Calculated properties

* interstitial H in amorphous In-Ga-Mg oxide (In:Ga:Mg = 1:1:1), 154-atom sample no. 5, Fermi level at the conduction band minimum, against ½H2: HSE06 (relaxed in HSE06) (remark: a learned potential made the glass; the activation energy is too high, to judge by measurements on In-Ga-Zn oxides) formation energy of the most stable site plus percolation barrier for migration, charge +1 0.83 eV
* amorphous In-Ga-Zn oxide (In:Ga:Zn = 1:4:1), O atom (bonded to 1 In and 2 Ga at 1.85 to 2.13 Å), defect-free, quenched sample 3: LAK on r²SCAN geometries (remark: such values missed their lab check; a learned potential made the glass) ¹⁷O C_Q 4.68 MHz
* ZnO:Bi (P6₃mc) with [Bi] = 5.9×10²⁰ cm⁻³ (1.39% of Zn sites), periodic array of neutral dopants, at the undoped r2SCAN lattice, no spin-orbit coupling: LAK on r²SCAN geometries (remark: not checked against measurements) E_F relative to the CB edge (undoped host, rigid bands, equal number of added electrons) 0.835 eV, N(E_F) of the undoped host with rigid bands filled to the same electron concentration 1.4e+21 per eV per cm³
* gas-phase formation of Ti(OOH)Cl3 and CH4 from Ti(CH3)Cl3 and H2O2 by protonolysis: transition-state theory with Eckart tunneling on PBE0-D3(BJ)//ωB97X-D3(BJ) (remark: the same calculation in ωB97M-V missed its lab check on rates) log10 of the high-pressure-limit rate constant (cm³ molecule⁻¹ s⁻¹) at 100 °C -18.6, log10 of the high-pressure-limit rate constant (cm³ molecule⁻¹ s⁻¹) at 200 °C -17.9, log10 of the high-pressure-limit rate constant (cm³ molecule⁻¹ s⁻¹) at 300 °C -17.4, log10 of the high-pressure-limit rate constant (cm³ molecule⁻¹ s⁻¹) at 400 °C -17.0
* SiH2I2* → SiHI2* + H* step on IrSi(011) with Si termination, axes b < a < c, and 8.3 I per nm² preadsorbed, 1.57 nm² cell: rev-vdW-DF2 (remark: not checked against measurements; the layer rearranges into a higher form than its reference, and a lower one may exist; an adsorbed state may be short-lived) energy of reaction with all species adsorbed separately 0.75 eV
* clean Ir(111), Al atom (in C2H6Al; bonded to 2 C, and to 3 Ir of the surface) of the adsorbed product of the step AlHMe2 → AlMe2* + H*, coverage 0.98 per nm²: RPBE ΔSCF on r²SCAN+rVV10 geometries (remark: its lab check passed, but had no case like this; its calibration, in a metal, may not carry over; the product may have lower forms) Al 2p3/2 BE (vs. E_F, one-point calibration to experiment) 72.62 eV
* bare Ru(0001), band of the antisymmetric C-H stretch of CH3 bonded to three Ru (2 modes per cell) at the reacting site after the step OMe* → O* + CH3* (earlier: OMe is adsorbed alone), 1.0 nm² cell: PBEsol (remark: such values missed their lab check in r2SCAN+rVV10; the product may have lower forms) intensity-weighted centroid of the harmonic frequencies 2721 cm^-1
* intermediate species in the vapor-phase ligand exchange of WBr5 with BCl3 producing WBr4Cl and BBrCl2, doublet, with both the old and the new bonds: ωB97X-D3(BJ) W-Br bond length (bond that breaks during the reaction) 2.62 Å, W-Br Mayer bond order (bond broken by the reaction) 0.59, B-Cl bond length (bond that breaks during the reaction) 1.94 Å, B-Cl Mayer bond order (bond broken by the reaction) 0.82, W-Cl internuclear distance for the bond formed in going from reactants to products 2.53 Å, Mayer bond order (MBO) of the W–Cl bond created during the reaction 0.54
* Zn6 cluster on Mo(110), lowest form found, unreacted with the surface: PBEsol (remark: the same calculation in r2SCAN+rVV10 missed its lab check) binding energy per atom relative to isolated adatoms (positive = bound) 0.24 eV, E_detach (one atom to an isolated adatom) 0.33 eV, energy per atom relative to the bulk metal -0.48 eV, E_b = (E_slab + n E_atom − E_cluster/slab)/n 2.06 eV, fragmentation energy into adsorbed clusters of 4 and 2 atoms 0.49 eV, fragmentation energy into adsorbed clusters of 3 and 3 atoms 0.49 eV
* interstitial oxygen near the interface between amorphous Al2O3 and the underlying amorphous In3GaZn2O8, 1.3 Å into the amorphous Al2O3 from interface 1, bonded to 2 O at charge +2, bonded to 3 Al at charge -2, Fermi level at the VBM of amorphous In3GaZn2O8, against O2 molecules: HISS (remark: one site in one model; includes a wider rearrangement of the stack; not converged with the cell's size; not checked against measurements) formation energy (q = 0) 1.57 eV
* isolated Ga atom adsorbed on the bare (101) facet of anatase TiO2: transition-state theory on r²SCAN+rVV10 (remark: this method missed its lab check on barriers) Γ_hop per path in the easiest direction at 25 °C 2e+06 s⁻¹, Γ_hop per path in the easiest direction at 100 °C 3.5e+07 s⁻¹, Γ_hop per path in the easiest direction at 250 °C 9.3e+08 s⁻¹, Γ_hop per path in the easiest direction at 400 °C 5.7e+09 s⁻¹
* amorphous Ga-Zn oxide (Ga:Zn = 1:5), O atom (bonded to 4 Zn at 1.93 to 1.98 Å), defect-free, quenched sample 4: r²SCAN with semicore states (remark: such values missed their lab check; a learned potential made the glass) ¹⁷O C_Q 1.58 MHz
* amorphous In-Ga-Zn-O (In:Ga:Zn = 10:1:1), O atom (bonded to 4 In; 3.99 Å from the defect) at an O vacancy (charge +2; the missing O was bonded to 4 In; nearest metals In at 2.1 Å, In at 2.2 Å, In at 2.5 Å, In at 2.7 Å and In at 3.0 Å): HSE06 on r²SCAN geometries (remark: such values missed their lab check; a learned potential made the glass; includes a lasting rearrangement of the glass) ¹⁷O C_Q 3.30 MHz
* polar Pca2_1 HfO2(111) slab between the (0001) faces of two cobalt electrodes shorted together, 6 cation planes thick, hcp Co strained to fit the film, abrupt single-domain model, polarization counted from cubic fluorite, planes counted from the interface that the polarization points away from: r²SCAN+rVV10 (remark: not checked against measurements; an electrode reconstructed) cation–anion polar displacement along the film normal in cation plane 1 0.16 Å, cation–anion polar displacement along the film normal in cation plane 2 0.17 Å, cation–anion polar displacement along the film normal in cation plane 3 0.18 Å, cation–anion polar displacement along the film normal in cation plane 4 0.17 Å, cation–anion polar displacement along the film normal in cation plane 5 0.18 Å, cation–anion polar displacement along the film normal in cation plane 6 0.23 Å
* amorphous InGaO_x (In/Ga = 2/1), Ga atom (neighbours O at 1.83, 1.90 and 1.92 Å; H at 1.59 Å; nearest metal In at 3.18 Å; 1.59 Å from the defect) at an O vacancy holding two H (charge +2; as one H on metal and a hydroxyl; the missing O was bonded to 1 In and 2 Ga; nearest metals Ga at 2.0 Å, Ga at 2.1 Å, In at 2.4 Å, In at 3.0 Å and Ga at 3.7 Å): r²SCAN ΔSCF (remark: not checked against measurements; a learned potential made the glass; without the cell's charged background, about 0.2 eV higher per unit of positive charge) Ga 2p binding energy relative to the average for gallium in the defect-free film 0.23 eV
* β-Si3N4(0001) with 6.0 Si-H and 6.0 NH per nm², O atom (bonded to Si of the surface; accepting an H bond from N) of reacted O3 (split into OH (with H from the slab, on Si), O (on Si) and O (on N)), coverage 0.67 per nm²: r²SCAN ΔSCF on r²SCAN+rVV10 geometries (remark: not checked against measurements; other products may be lower) initial-state part of the O 1s shift (relative to O bonded to 2 O in gaseous O3) -9.90 eV